According to DFT-PBEsol, Zr substituting for Hf in Sr2HfSnO6 (P21/c) (1 in 4) has an energy of substitution of 0.19 eV.

At the MS1 level, a Sb_Se center in tetragonal MgAl₂Se₄ (I-42m, #121) (substitution level 1/20) (remark: doubtful: it includes the strain energy of another functional's geometry) shows an energy of substitution of 2.59 eV.

According to PET-OMAD-S (machine-learned potential), a K_Ba center (9-fold site) in trigonal Ba₃SrPt₂O₉ (P-3m1, #164) (substitution level 1/6) has an energy of substitution of 3.70 eV.

According to DFT (r2SCAN), a Sb_Te center (site 4 of 4) in monoclinic Hg₃Zn₅S₄Te₄ (Pm, #6) (substitution level 1/8) has an energy of substitution of 1.46 eV.

At the DFT-PBEsol level, a Mg_Al center (site 2 of 2) in monoclinic Ga₂AlN₃ (Pm, #6) (substitution level 1/8) shows an energy of substitution of 3.09 eV.

According to DFT-PBEsol, an In_Al center in MoSi2-type Au₂Al (I4/mmm, #139) (substitution level 1/9) has an energy of substitution of 0.94 eV.

At the DFT-PBEsol level, a Sn_Bi center (next to 4 Au and 6 Sb) in monoclinic In₃Au₄Sb₃Bi₂ (Cm, #8) (substitution level 1/6) shows an energy of substitution of -0.09 eV.

At the optB88-vdW level, an Ag_Cu center (6-fold site) in hexagonal ScCu₅ (P6/mmm, #191) (substitution level 1/30) (remark: doubtful: it includes the strain energy of another functional's geometry) shows an energy of substitution of 0.42 eV.

According to r2SCAN+D3(BJ)-ATM, a Se_Te center (site 3 of 3) in monoclinic Mo₂V₂S₅Te₃ (Cm, #8) (substitution level 1/6) has an energy of substitution of -0.87 eV.

At the PET-MAD-S 1.6 (machine-learned potential) level, a Cd_Ga center (site 1 of 2) in tetragonal MgScGa₆ (P4/mmm, #123) (substitution level 1/24) shows an energy of substitution of 0.24 eV.

At the PET-OMAD-S (machine-learned potential) level, an As_Ge center (5-fold site) in tetragonal ZrNi₂Ge₃ (I4/mmm, #139) (substitution level 1/12) shows an energy of substitution of -0.24 eV.

At the MS2 level, a Ga_V center in alpha-vanadium pentoxide (Pmmn, #59) (substitution level 1/8) (remark: doubtful: it includes the strain energy of another functional's geometry) shows an energy of substitution of 5.26 eV.

At the DFT (r2SCAN) level, a Cd_Ga center (site 1 of 3) in orthorhombic Ca₂IrPd₃Ga₄ (C222, #21) (substitution level 1/12) shows an energy of substitution of 0.60 eV.

At the DFT (r2SCAN) level, a Ti_Ta center (next to 7 Al, 5 Cu, 1 Ta and 3 W) in monoclinic Ta₃WCu₄Al₄ (Cm, #8) (substitution level 1/9) shows an energy of substitution of 0.02 eV.

At the DFT (r2SCAN) level, a Se_Cl center (12-fold site) in hexagonal Ba₂SrCl₆ (P-62m, #189) (substitution level 1/36) shows an energy of substitution of 3.51 eV.

At the r2SCAN+D3(BJ) level, a P_S center (site 1 of 2) in trigonal SnPt₃S₄Se₄ (P-3m1, #164) (substitution level 1/16) shows an energy of substitution of 0.50 eV.

According to DFT-PBEsol, a Cd_Nb center in hexagonal niobium diboride (substitution level 1/8) has an energy of substitution of 5.14 eV.

According to DFT-PBEsol, an Ir_Co center (site 1 of 2) in C14 NbCo₂ (substitution level 1/24) has an energy of substitution of -0.49 eV.

According to DFT-PBEsol, vanadium replacing titanium in tetragonal dititanium carbide (Ti₂C) (I4₁/amd, #141) (substitution level 1/16) has an energy of substitution of 0.47 eV.

At the DFT (LDA) level, a Te_Se center (6-fold site) in hexagonal Nb₃Se₄ (P6₃/m, #176) (substitution level 1/24) (remark: doubtful: it includes the strain energy of another functional's geometry) shows an energy of substitution of 1.41 eV.

At the MACE-MPA-0 (machine-learned potential) level, a Hg_Ag center in trigonal CaAg₂S₂ (P-3m1, #164) (substitution level 1/18) shows an energy of substitution of 0.70 eV.

At the hybrid DFT (HSE06) level, a Fe_Ni center in tetragonal Sc₃PdNi₂ (P4/mmm, #123) (substitution level 1/8) shows an energy of substitution of 1.61 eV.

At the DFT-PBEsol level, an Ag_As center in cubic Cu₃AsS₄ (P-43m, #215) (substitution level 1/4) shows an energy of substitution of 0.63 eV.

At the MS1 level, a Sb_Au center in hexagonal Hf₂AuN (P6₃/mmc, #194) (substitution level 1/8) (remark: doubtful: it includes the strain energy of another functional's geometry) shows an energy of substitution of 0.11 eV.

At the AM05 level, a Bi_Cd center in rhombohedral CdB₂GeO₆ (R-3, #148) (substitution level 1/4) (remark: doubtful: it includes the strain energy of another functional's geometry) shows an energy of substitution of 2.15 eV.

According to DFT-PBEsol, a Br_Te center (3-fold site) in rhombohedral Sb₄Te₃ (R-3m, #166) (substitution level 1/12) has an energy of substitution of -0.08 eV.

At the hybrid DFT (HSE06) level, Bi substituting for Se (site 1 of 5) in Ge8SSe7 (Cm) (1 in 14) (remark: doubtful: it includes the strain energy of another functional's geometry) shows an energy of substitution of 2.11 eV.

At the r2SCAN+SOC level, a Cd_Ag center (next to 4 Ag and 8 Al) in tetragonal Ag₃Al₅ (P-4m2, #115) (substitution level 1/12) shows an energy of substitution of 0.40 eV.

According to vdW-DF3-opt2, a Ge_Ga center in orthorhombic In₃GaAs₄ (Amm2, #38) (substitution level 1/4) (remark: doubtful: it includes the strain energy of another functional's geometry) has an energy of substitution of 0.91 eV.

At the DFT (r2SCAN) level, Ge substituting for Ga (5-fold site) in LaZnGa3 (I4mm) (1 in 15) shows an energy of substitution of 0.38 eV.

According to DFT-PBEsol, a Mn_Ir center (4-fold site) in orthorhombic La₂Ir₃CuP₄ (C222, #21) (substitution level 1/9) (remark: doubtful: it relaxed to a cell whose proportions differ from the given one's by over 8%) has an energy of substitution of 0.41 eV.

At the DFT (r2SCAN) level, Si substituting for Ge in Ti2GeN (R-3m) (1 in 7) shows an energy of substitution of 0.10 eV.